Computed values

Calculations on the gas-phase ion-pair formation e⁻ + SnCl2(AsH3) → SnCl2⁻ + AsH3⁺ + e⁻ with ωB97M-V//ωB97X-D3(BJ) (remark: not checked against measurements) yield a thermochemical threshold at 0 K of 8.43 eV.
With B2GP-PLYP-D3(BJ)//ωB97X-D3(BJ), we obtain for the gas-phase dissociative ionization e⁻ + GeH2(SMe2) → GeH(SMe2)⁺ + H + 2 e⁻ (remark: not checked against measurements) a thermochemical threshold at 0 K of 9.07 eV.
Calculations on the gas-phase dissociative electron attachment e⁻ + TeH(NEtMe) → TeH⁻ + NEtMe with ωB97M-V//ωB97X-D3(BJ) (remark: not checked against measurements) yield a thermochemical threshold at 0 K of -0.38 eV.
With r²SCAN-D4//ωB97X-D3(BJ), we obtain for the gas-phase electron-impact dissociative ionization GeOF2 + e⁻ → F⁺ + GeOF + 2e⁻ (remark: not checked against measurements) a thermochemical threshold at 0 K of 21.95 eV.
Calculations on the gas-phase dissociative ionization e⁻ + TiCl2(OtBu) → TiCl2 + OtBu⁺ (rearranged) + 2 e⁻ with PBE0-D3(BJ)//ωB97X-D3(BJ) (remark: not checked against measurements) yield a thermochemical threshold at 0 K of 10.48 eV.
Calculations on the gas-phase dissociative electron attachment e⁻ + GeMe2Br2 → GeMe2Br + Br⁻ with B2GP-PLYP-D3(BJ)//ωB97X-D3(BJ) (remark: not checked against measurements) yield a thermochemical threshold at 0 K of 0.41 eV.
Calculations on the reaction Fe(CO)3(NH3)(g) + e⁻ → Fe(CO)3⁺(g) + NH3(g) + 2e⁻ with B2GP-PLYP-D3(BJ)//ωB97X-D3(BJ) (remark: not checked against measurements; spin-contaminated) yield a thermochemical threshold at 0 K of 8.16 eV.
With PBE0-D3(BJ)//ωB97X-D3(BJ), we obtain for the gas-phase dissociative electron attachment e⁻ + SiH2Cl2 → SiH2Cl + Cl⁻ (remark: not checked against measurements) a thermochemical threshold at 0 K of 1.10 eV.
Calculations on the gas-phase dissociative ionization e⁻ + Sn(NEtMe)2 → Sn(NEtMe)⁺ + NEtMe + 2 e⁻ with ωB97M-V//ωB97X-D3(BJ) (remark: not checked against measurements) yield a thermochemical threshold at 0 K of 8.63 eV.
With B2GP-PLYP-D3(BJ)//ωB97X-D3(BJ), we obtain for the gas-phase dissociative ionization e⁻ + MoCpH(CO) → MoCp(CO) + H⁺ + 2 e⁻ (remark: not checked against measurements; a ground state's spin is unsure; spin-contaminated) a thermochemical threshold at 0 K of 16.27 eV.
With B2GP-PLYP-D3(BJ)//ωB97X-D3(BJ), we obtain for the gas-phase ion-pair formation e⁻ + InH2(NHMe) → InH2⁻ + NHMe⁺ (rearranged) + e⁻ (remark: not checked against measurements) a thermochemical threshold at 0 K of 7.63 eV.
With B2GP-PLYP-D3(BJ)//ωB97X-D3(BJ), we obtain for the gas-phase dissociative ionization e⁻ + HfMeF → HfMe + F⁺ + 2 e⁻ (remark: not checked against measurements; the spin-orbit correction may lower a closed shell slightly too much) a thermochemical threshold at 0 K of 24.21 eV.
Calculations on the gas-phase dissociative electron attachment e⁻ + GeCpCl3 → GeCl3 + Cp⁻ with ωB97M-V//ωB97X-D3(BJ) (remark: not checked against measurements) yield a thermochemical threshold at 0 K of 0.76 eV.
Calculations on the gas-phase dissociative electron attachment e⁻ + iPrOH → CH3CH(CH2)OH⁻ + H (parent molecule: isopropanol) with B2GP-PLYP-D3(BJ)//ωB97X-D3(BJ) (remark: not checked against measurements) yield a thermochemical threshold at 0 K of 3.69 eV.
With B2GP-PLYP-D3(BJ)//ωB97X-D3(BJ), we obtain for dissociative electron capture by gaseous HfH2Cl2 to give HfHCl2⁻ and atomic hydrogen (remark: not checked against measurements) a thermochemical threshold at 0 K of 2.17 eV.
Calculations on the gas-phase dissociative ionization e⁻ + SbCl2(OMe) → SbCl(OMe) + Cl⁺ + 2 e⁻ with B2GP-PLYP-D3(BJ)//ωB97X-D3(BJ) (remark: not checked against measurements) yield a thermochemical threshold at 0 K of 16.41 eV.
Calculations on ion-pair production in the gas phase (e + PH2F → PHF⁺ + H⁻ + e) with CCSD(T)//ωB97X-D3(BJ) (remark: not checked against measurements) yield a thermochemical threshold at 0 K of 11.92 eV.
With ωB97M-V//ωB97X-D3(BJ), we obtain for the gas-phase dissociative electron attachment e⁻ + SiMe2(CF3) → SiMe2⁻ + CF3 (remark: not checked against measurements) a thermochemical threshold at 0 K of 2.32 eV.
Calculations on the electron-attachment-induced cleavage of vapor-phase SiHBrI into neutral SiBrI and the atomic hydrogen anion with ωB97M-V//ωB97X-D3(BJ) (remark: not checked against measurements) yield a thermochemical threshold at 0 K of 1.19 eV.
Calculations on the gas-phase dissociative ionization e⁻ + ZrS → Zr⁺ + S + 2 e⁻ with CCSD(T)//ωB97X-D3(BJ) (remark: not checked against measurements; a large triples correction; a ground state's spin is unsure; an atom's spin-orbit lowering may be too small) yield a thermochemical threshold at 0 K of 12.18 eV.
With r²SCAN-D4//ωB97X-D3(BJ), we obtain for the gas-phase dissociative electron attachment e⁻ + LaCl3(NCMe) → LaCl2(NCMe)⁻ + Cl (NCMe: acetonitrile) (remark: not checked against measurements) a thermochemical threshold at 0 K of 3.13 eV.
With PBE0-D3(BJ)//ωB97X-D3(BJ), we obtain for the gas-phase dissociative electron attachment e⁻ + MoCl4(PMe3)2 → MoCl4(PMe3)⁻ + PMe3 (remark: not checked against measurements) a thermochemical threshold at 0 K of -1.17 eV.
Calculations on the gas-phase electron-impact dissociative ionization GaCl3(AsH3) + e⁻ → Cl⁺ + GaCl2(AsH3) + 2e⁻ with ωB97M-V//ωB97X-D3(BJ) (remark: not checked against measurements) yield a thermochemical threshold at 0 K of 17.29 eV.
With B2GP-PLYP-D3(BJ)//ωB97X-D3(BJ), we obtain for the gas-phase dissociative electron attachment e⁻ + MoCpH(CO)2 → MoH(CO)2⁻ + Cp (remark: not checked against measurements; a ground state's spin is unsure) a thermochemical threshold at 0 K of 2.89 eV.